1. Ru impurity in the coherent twin boundary (Σ3 [11̄0](111) symmetric tilt) of FCC Rh, number of solute atoms per unit GB area = 1.33 nm⁻²: r2SCAN meta-GGA (remark: this method missed its lab check; the solute's site lies off the boundary plane) segregation energy at the most favorable segregation site, referenced to the lowest-energy bulk Rh site (negative means segregation is favorable) -0.03 eV
2. Ru migration along the N-terminated Rh(111)/TiN(111) coincidence interface, commensurate 16:13 interface supercell, rotated 13.9°, TiN strained -0.4%/-0.4%: r2SCAN meta-GGA (remark: this method missed its lab check; an idealized interface; not relaxed in its magnetic state) ΔE for moving the solute from its most stable bulk Rh site to the segregation site (negative = downhill) -0.12 eV